Calculated properties

(2×2)-O/Ru(0001) (0.25 ML, hcp hollow), C atom (bonded to 3 H and Al) of intact adsorbed AlMe3, coverage 0.99 per nm²
functional: PBEsol ΔSCF on r2SCAN+rVV10 geometries
remark: not checked against measurements; partly dissociated, with a bond stretched by over 18%; at best metastable, as a reacted form is lower
core-level C 1s binding-energy shift (relative to C bonded to 3 H and Al in gaseous AlMe3, after adding the adsorbate-free surface's work function): -0.80 eV

InGaZnO4 quenched into the amorphous state at 270 K ps⁻¹, Ga atom (bonded to 4 O; 3.65 Å from the defect) at an O vacancy holding one H (charge +1; as H on metal; the missing O was bonded to 1 In, 1 Ga and 2 Zn; nearest metals Ga at 1.9 Å, In at 2.2 Å, Zn at 2.3 Å, Zn at 2.5 Å and Zn at 3.6 Å)
functional: HSE06 on r2SCAN geometries
remark: such values missed their lab check; a learned potential made the glass; includes a lasting rearrangement of the glass
quadrupole coupling C_Q of ⁷¹Ga: -16.9 MHz